DFT results

amorphous indium gallium zinc oxide with an atomic ratio of In:Ga:Zn = 1:4:1, O atom (bonded to 3 Ga; 2.63 Å from the defect) at interstitial H (charge -1; as H on metal; nearest metals Zn at 1.6 Å, Ga at 1.8 Å, Ga at 2.4 Å, Ga at 2.8 Å and Ga at 2.9 Å) by DFT-r2SCAN (remark: not checked against measurements; a learned potential made the glass; usually not the lowest form at this charge; includes a lasting rearrangement of the glass; without the cell's charged background, about 0.2 eV higher per unit of positive charge; with the core hole its sign may differ) → initial-state O 1s binding-energy shift (relative to its element's mean in the defect-free film) 0.79 eV, initial-state O 1s binding-energy shift (relative to the same atom without the defect) -0.14 eV
amorphous indium gallium zinc oxide with an atomic ratio of In:Ga:Zn = 5:1:3, O atom (bonded to 2 In and 2 Zn; 3.28 Å from the defect) at an O vacancy (charge +2; the missing O was bonded to 2 In and 1 Ga; nearest metals In at 1.4 Å, In at 2.5 Å, Zn at 2.9 Å, Ga at 3.0 Å and Zn at 3.3 Å) by DFT-r2SCAN (remark: not checked against measurements; a learned potential made the glass; includes a lasting rearrangement of the glass; without the cell's charged background, about 0.2 eV higher per unit of positive charge; with the core hole its sign may differ) → initial-state O 1s binding-energy shift (relative to its element's mean in the defect-free film) -0.06 eV, initial-state O 1s binding-energy shift (relative to the same atom without the defect) -0.23 eV
a-GaZnO (Ga:Zn = 1:5), O atom (neighbours Ga at 1.88 Å (which has 4 O), Zn at 1.95 Å (4 O), Zn at 1.99 Å (4 O), Zn at 2.24 Å (5 O); 2.49 Å from the defect) at an O vacancy with one H 2.4 Å away (charge -1; as H on metal; the missing O was bonded to 4 Zn; the metals nearest to the vacant site are Zn at 1.6 Å, Zn at 1.6 Å, Zn at 1.8 Å, Zn at 2.3 Å and Zn at 3.2 Å) by DFT-r2SCAN (remark: not checked against measurements; a learned potential made the glass; the structure isn't a minimum in HSE06; it may ionize in a larger cell; metals trap two of the electrons, and in HSE06 such forms are almost never as stable as charge +1; without the cell's charged background, about 0.2 eV higher per unit of positive charge; with the core hole its sign may differ) → initial-state O 1s binding-energy shift (relative to its element's mean in the defect-free film) 0.27 eV, initial-state O 1s binding-energy shift (relative to the same atom without the defect) -0.38 eV
amorphous indium gallium zinc oxide with an atomic ratio of In:Ga:Zn = 3:2:1, O atom (bonded to 1 In and 2 Ga; 2.98 Å from the defect) at an O vacancy (charge +2; the missing O was bonded to 1 In, 1 Ga and 1 Zn; nearest metals Ga at 2.1 Å, Zn at 2.1 Å, In at 2.2 Å, Ga at 3.1 Å and Ga at 3.3 Å) by DFT-r2SCAN (remark: not checked against measurements; a learned potential made the glass; without the cell's charged background, about 0.2 eV higher per unit of positive charge; with the core hole its sign may differ) → initial-state O 1s binding-energy shift (relative to its element's mean in the defect-free film) 0.41 eV, initial-state O 1s binding-energy shift (relative to the same atom without the defect) 0.11 eV